clean RuAl(110), ordered monolayer of the sulfonic acid C18H38O3S (R-SO3H → RSO3* + ½ H2, R = octadecyl), grafting density 3.99 molecules/nm², 1 per simulation cell | rev-vdW-DF2 (remark: not checked against measurements; r2SCAN+rVV10's magnetism here may be an artefact) | reaction energy per molecule relative to the uncoated surface and gas-phase molecules (negative = favorable): -3.08 eV | monolayer formation energy per unit area from the uncoated surface and the gas (negative if favourable): -12.3 eV/nm² | work function of the unfunctionalized surface: 4.98 eV
bare tetragonal SrTiO3(001), SrO-ended, ordered monolayer of the alcohol C12H26O (R-OH → RO* + H*, R = dodecyl, H* on a surface anion), grafting density 4.95 molecules/nm², 3 per simulation cell | rev-vdW-DF2 (remark: not checked against measurements) | reaction energy per molecule relative to the uncoated surface and gas-phase molecules (negative = favorable): -2.15 eV | monolayer formation energy per unit area from the uncoated surface and the gas (negative if favourable): -10.7 eV/nm²
clean Ir(111), ordered monolayer of the amine C8H19N (R-NH2 → RNH2*, R = octyl), grafting density 3.93 molecules/nm², 1 per simulation cell | rev-vdW-DF2 (remark: not checked against measurements; a thicker slab probably binds a little more strongly) | reaction energy per molecule relative to the uncoated surface and gas-phase molecules (negative = favorable): -1.79 eV | monolayer formation energy per unit area from the uncoated surface and the gas (negative if favourable): -7.0 eV/nm²
bare monoclinic HfO2(001) substrate, ordered monolayer of the sulfonic acid C6H6O3S (R-SO3H → RSO3* + H*, R = phenyl, H* on a surface anion), grafting density 2.53 molecules/nm², 2 per simulation cell | BEEF-vdW on rev-vdW-DF2 geometries (remark: not checked against measurements; the surface may rebuild to a lower form; includes a rearrangement of the surface) | reaction energy per molecule relative to the uncoated surface and gas-phase molecules (negative = favorable): -2.52 eV
hydroxylated rutile SnO2(110), with 4.7 terminal OH and 4.7 bridging OH per nm², ordered monolayer of the silanetriol C12H28O3Si (O-H* + R-Si(OH)3 → O-Si(OH)2R* + H2O, R = dodecyl), grafting density 3.11 molecules/nm², 2 per simulation cell | r2SCAN+rVV10 on rev-vdW-DF2 geometries (remark: not checked against measurements; sensitive to the slab's thickness; the silanes aren't cross-linked) | reaction energy per molecule relative to the uncoated surface and gas-phase molecules (negative = favorable): -1.47 eV
clean GaN(10-10), ordered monolayer of the alcohol C4H10O (R-OH → RO* + H*, R = butyl, H* on a surface anion), grafting density 2.43 molecules/nm², 2 per simulation cell | BEEF-vdW on rev-vdW-DF2 geometries (remark: not checked against measurements) | reaction energy per molecule relative to the uncoated surface and gas-phase molecules (negative = favorable): -2.40 eV
clean Rh(111), ordered monolayer of the alkyne C14H26 (R-C≡CH → RCC* + ½ H2, R = dodecyl), grafting density 4.02 molecules/nm², 1 per simulation cell | r2SCAN+rVV10 on rev-vdW-DF2 geometries (remark: not checked against measurements) | reaction energy per molecule relative to the uncoated surface and gas-phase molecules (negative = favorable): -3.29 eV | work function of the unfunctionalized surface: 5.24 eV
bare monoclinic ZrO2(-111) substrate, ordered monolayer of the phosphonic acid C12H24F3O3P (R-PO(OH)2 → RPO3H* + H*, R = 12,12,12-trifluorododecyl, H* on a surface anion), grafting density 4.51 molecules/nm², 2 per simulation cell | BEEF-vdW on rev-vdW-DF2 geometries (remark: not checked against measurements; a proton has passed between the heads, so the equation gives their average form) | reaction energy per molecule relative to the uncoated surface and gas-phase molecules (negative = favorable): -2.43 eV
clean AlN(10-10), ordered monolayer of the carboxylic acid C13H10O2 (R-COOH → RCOO* + H*, R = biphenyl-4-yl, H* on a surface anion), grafting density 4.32 molecules/nm², 2 per simulation cell | rev-vdW-DF2 (remark: not checked against measurements) | reaction energy per molecule relative to the uncoated surface and gas-phase molecules (negative = favorable): -4.70 eV | monolayer formation energy per unit area from the uncoated surface and the gas (negative if favourable): -20.3 eV/nm²